DFT results

| Crystal | Case | Functional | Mean bond length ⟨d(La–C)⟩ [Å] | min. intermol. C-H dist. [Å] | Closest intermolecular H···H contact [Å] | Closest intermolecular C···C contact [Å] |
|---|---|---|---|---|---|---|
| solid La(C5Me5)2(C5HMe4) (C5HMe4 has SMILES Cc1c(C)c(C)[cH-]c1C) | hypothetical P-1 molecular crystal with 4 formula units in the primitive cell, packing taken from the Dy analog | rev-vdW-DF2 | 2.860 | 2.56 | 2.11 | 3.35 |